Calculated properties

Compound & Space group & Functional & Remark & Result \\
\hline
Mo2Fe21B6 & Fm-3m, cubic & r²SCAN & - & per-atom electron population of the occupied Mo(4d) states 5.3; occupied Mo 4d band centre relative to EF -3.16 eV; per-atom electron population of the occupied Fe(3d) states 6.7; occupied Fe 3d band centre relative to EF -2.81 eV; per-atom electron population of the occupied B(2p) states 2.9; occupied B 2p band centre relative to EF -4.41 eV \\
CaGeSe2 & P4/mmm, tetragonal & r²SCAN & - & conduction-band effective mass parallel to the ab plane 0.12 m_0; electron effective mass along c 0.70 m_0 \\
RbPbSmBr6 & P-31c & r²SCAN+rVV10 & 4f levels left out & energy above the convex hull 50 meV/atom; calculated density 4.34 g/cm^3; energy of formation including the spin-orbit interaction -1.705 eV atom⁻¹ \\
MgGeP & R-3m, rhombohedral & r²SCAN & - & EFG tensor eigenvalue Vzz for Mg 2.83 ×10²¹ V/m²; EFG asymmetry parameter η at the Mg site 0.00; Mg quadrupolar coupling magnitude 13.6 MHz; highest Mg NQR frequency 4.09 MHz; EFG tensor eigenvalue Vzz for Ge -0.11 ×10²¹ V/m²; EFG asymmetry parameter η at the Ge site 0.00 \\
La4Ni3FeO12 & P-1 & r²SCAN+U & - & electronic DOS at the Fermi energy 0.12 per eV per atom \\
CuCoS2 & R-3m, rhombohedral & r²SCAN shifted to the HSE06 gap & - & static refractive index n(0) 3.15; electronic dielectric constant 9.91; refractive index at a wavelength of 589 nm 3.67; double refraction at long wavelengths 0.003; birefringence at 589 nm 0.009; direct absorption edge (α = 1 μm⁻¹) 2.53 eV \\
Cs2BeP2Se6 & C2/c, monoclinic & r²SCAN+rVV10 & - & EFG tensor eigenvalue Vzz for Cs 3.94 ×10²¹ V/m²; EFG asymmetry parameter η at the Cs site 0.47; Cs quadrupolar coupling magnitude 0.326 MHz; highest Cs NQR frequency 0.068 MHz; EFG tensor eigenvalue Vzz for Be 0.128 ×10²¹ V/m²; EFG asymmetry parameter η at the Be site 0.24 \\
K2NaGa3F12 & R-3m, rhombohedral & r²SCAN & - & dNN(Ga–F) 1.83 Å; dNN(Na–F) 2.38 Å; dNN(K–F) 2.67 Å \\
AgAu6Bi & P4/mmm, tetragonal & r²SCAN & - & theoretical bandgap 0.0 eV \\
AgMnIrO6 & P-31c & r²SCAN & - & average QTAIM charge of Ag 1.10 e; average QTAIM charge of Mn 1.98 e; average QTAIM charge of Ir 2.27 e; average QTAIM charge of O -0.89 e \\
Nb3SeBr4Cl3 & P3m1, trigonal & r²SCAN+rVV10 shifted to the HSE06 gap & - & theoretical onset energy in excess of the band gap Eg 0.00 eV; direct absorption edge (α = 10 μm⁻¹) 1.84 eV; direct-transition absorption coefficient α(589 nm) 6.1 per μm; photovoltaic efficiency limit of a 0.5 μm film from direct optical transitions 26.2 % \\
Ba7Ga4Sb9 & Pmmn, orthorhombic & r²SCAN+rVV10 & - & average volume of barium atoms by Bader partitioning 30.2 Å^3; average volume of gallium atoms by Bader partitioning 19.8 Å^3; average volume of antimony atoms by Bader partitioning 45.6 Å^3 \\
La4In3Sn & Pmm2, orthorhombic & r²SCAN & - & second-order elastic constant C44 20.6 GPa; second-order elastic constant C55 20.0 GPa; second-order elastic constant C66 52.5 GPa \\
CuSO4·H2O & P-1 & r²SCAN+U & - & per-atom electron population of the occupied O(2p) states 5.0; centroid of the occupied O 2p PDOS (E_VBM = 0) -3.41 eV \\
Na5LiFe2(CO3)2(PO4)2 & Pm & r²SCAN+U & - & energy above the convex hull 11 meV/atom; calculated density 3.02 g/cm^3 \\
Y4SbPS2 & P2/m, monoclinic & r²SCAN & - & optical reflectivity R at 450 nm 28 %; optical reflectivity R at 550 nm 23 %; optical reflectivity R at 633 nm 21 %; optical reflectivity R at 650 nm 20 % \\